Computed values

When a nanosheet of BiSbSeTe2 is calculated with PBE+D3(BJ), the electron affinity (EA) is 4.3 eV.
We ran DFT (PBE) on a nanosheet of VSe2 (keeping the MoSe2 lattice) and found that its electron affinity (EA) is 5.3 eV.
We ran hybrid DFT (HSE06) on a nanosheet of MoWS3Se (remark: doubtful) and found that its electron affinity (EA) is 3.5 eV.
We ran hybrid DFT (HSE06) on a nanosheet of GeSe (in-plane ε_xx = ε_yy = -3%) and found that its electron affinity (EA) is 3.2 eV.
When a sheet of BiSbS3 is calculated with DFT (PBEsol) (remark: doubtful), the electron affinity (EA) is 5.3 eV.
We ran optB88-vdW on a nanosheet of HfSeTe (in-plane ε_xx = ε_yy = +2.4%) and found that its electron affinity (EA) is 5.1 eV.
We ran HSEsol on a sheet of Sc2Sb2SeS2Te3 and found that its electron affinity (EA) is 4.5 eV.
We ran DFT (LDA) on a nanosheet of ScTeCl (uniaxially strained by +2% along a shortest lattice vector) and found that its electron affinity (EA) is 5.1 eV.
We ran DFT (PBE) on a nanosheet of MoTe2 and found that its electron affinity (EA) is 3.8 eV.
We ran DFT (PBE) on a sheet of WMoS4 (+0.75% uniaxial strain along a shortest lattice vector) and found that its electron affinity (EA) is 4.1 eV.
We ran DFT (PBEsol) on a sheet of GeBrI (remark: doubtful) and found that its electron affinity (EA) is 4.1 eV.
When a sheet of MoO3 (+1% uniaxial strain in its plane, at right angles to a shortest lattice vector, other dimensions held) is calculated with DFT (r2SCAN), the electron affinity (EA) is 6.6 eV.
When a nanosheet of Sn3HfSe6S2 (in-plane ε_xx = ε_yy = -1.5%) is calculated with DFT (PBEsol), the electron affinity (EA) is 5.7 eV.
When a nanosheet of InCl3 is calculated with DFT (PBE), the electron affinity (EA) is 4.4 eV.
We ran revPBE on a nanosheet of ZrNBr (keeping the ZrNCl lattice) and found that its electron affinity (EA) is 4.5 eV.
We ran DFT (PBEsol) on a sheet of Sn2S3Se (+1% biaxial strain in its plane) (remark: doubtful) and found that its electron affinity (EA) is 5.2 eV.